crystal	space group	case	functional	result	measured
δ3-molybdenum mononitride	-	(0001) biaxial strain, ε = +1%	LDA	length of lattice vector a 5.717 Å; lattice parameter c 5.563 Å; ρ 9.277 g/cc; mean nearest-neighbour distance 2.128 Å; shortest Mo–X distance (X in the first shell) 2.115 Å; longest Mo–neighbour distance in the first coordination sphere 2.199 Å	unstrained MoN (hexagonal): density = 9.18 g/cm³ (theoretical density); unstrained MoN (hexagonal, N superlattice, P63mc): a = 5.725, c = 5.608 Å
HfPtSe₄	P2/m	-	rev-vdW-DF2	length of lattice vector a 6.022 Å; b 3.755 Å; lattice parameter c 6.149 Å; ρ 8.238 g/cc; mean nearest-neighbour distance 2.584 Å; β angle of the conventional unit cell 91.94 deg	-
Sc4AlN5	C2/m	+1.5% biaxial strain in the (010) plane	PBE	length of lattice vector a 10.56 Å; b 3.119 Å; lattice parameter c 7.808 Å; ρ 4.094 g/cc; mean nearest-neighbour distance 2.202 Å; shortest Al–X distance (X in the first shell) 2.153 Å	-
La2Se2HI	Pmm2	-1% biaxial strain in the (100) plane	PBEsol	length of lattice vector a 4.021 Å; b 4.056 Å; lattice parameter c 9.559 Å; ρ 6.004 g/cc; mean nearest-neighbour distance 2.679 Å; shortest La–X distance (X in the first shell) 2.249 Å	-
TaTiC₂	P4/mmm	under an applied pressure of 10 GPa	PBEsol	length of lattice vector a 3.069 Å; lattice parameter c 4.317 Å; ρ 10.32 g/cc; mean nearest-neighbour distance 2.159 Å; shortest Ti–X distance (X in the first shell) 2.159 Å; longest Ti–neighbour distance in the first coordination sphere 2.170 Å	-
ordered PtGe₀.₃₇₅Si₀.₆₂₅	Pm	(001) biaxial strain, ε = +0.5%	PBE	length of lattice vector a 5.742 Å; b 3.680 Å; lattice parameter c 12.10 Å; ρ 12.46 g/cc; mean nearest-neighbour distance 2.452 Å; shortest Si–X distance (X in the first shell) 2.411 Å	-
MgCo3O4	P2/m	-	PBEsol	length of lattice vector a 3.028 Å; b 2.863 Å; lattice parameter c 8.284 Å; ρ 6.154 g/cc; mean nearest-neighbour distance 2.055 Å; β angle of the conventional unit cell 95.17 deg	-
NiPd	P-3m1	-	PBE	length of lattice vector a 2.693 Å; lattice parameter c 8.521 Å; ρ 10.24 g/cc; mean nearest-neighbour distance 2.536 Å; shortest Pd–X distance (X in the first shell) 2.637 Å; longest Pd–neighbour distance in the first coordination sphere 2.850 Å	-